First-principles data

Within r2SCAN, RbGaH2AsO4F3 [C2/c] is found to have a mean on site force constant (Rb) of 38 N/m, a mean on site force constant (Ga) of 338 N/m, a mean on site force constant (H) of 230 N/m, a mean on site force constant (As) of 834 N/m, a mean on site force constant (O) of 362 N/m and a mean on site force constant (F) of 113 N/m. Within r²SCAN+rVV10, WMoTe2S2 [P-6m2] (at 600 K) is found to have a lattice thermal conductivity within one 100 nm grain (a) of 15 W/(m K), a lattice thermal conductivity within one 100 nm grain (b) of 15 W/(m K) and a lattice thermal conductivity within one 100 nm grain (c) of 0.29 W/(m K). tetragonal Ba5Sb2O2 [P4/mmm, tetragonal] was studied in r²SCAN + SOC (remark: The undoped crystal's own electrons and holes change the coefficient by 10 μV/K or more up to 10¹⁸ per cm³ at 600 K and up to 10¹⁹ at 900 K, and the second set's often at heavier doping and lower temperature too. Those values hang on the gap, and on giving electrons and holes the same relaxation time. r2SCAN usually makes a gap too narrow. HSE06 gives these bands a gap of 0.68 eV), where its undoped carriers of each sign (300 K) equals 6e+14 per cm³, its undoped carriers of each sign (600 K) equals 1.7e+17 per cm³ and its undoped carriers of each sign (900 K) equals 1.7e+18 per cm³. orthorhombic CrBON [Pmc2_1, orthorhombic] (temperature: 300 K) was studied in r2SCAN, where its cubic forces at classical thermal displacements percent of harmonic equals 12, its four phonon percent of heat carrying phonons scattering equals 5 and its tunnelling percent of conductivity equals 1.